First-principles data

Compound, Symmetry, Case, Method, Remark, Result
TiSiN2O, P21, +1.5% biaxial strain in the (001) plane, r²SCAN, -, cell parameter a 5.669 Å; b-axis length 5.096 Å; c 5.596 Å; ρ 2.790 g/cm3; average distance from each atom to its closest neighbor 1.715 Å; shortest center-to-vertex distance in the Si coordination polyhedron 1.638 Å
GaNiLi, "P-62m, hexagonal", on the lattice of TiNiGa, PBE, -, "near-Fermi-level density of states (DOS, window half-width ≈ 0.2 eV) 0.504 states/eV per atom"
TaLi2AsO6, "R3, rhombohedral", -, PBEsol, doubtful, hole effective mass (harmonic mean over directions) 2.019 m0
L10 GaMn, "P4/mmm, tetragonal", -, PBE, -, net magnetic moment μ 1.3 Bohr magnetons per atom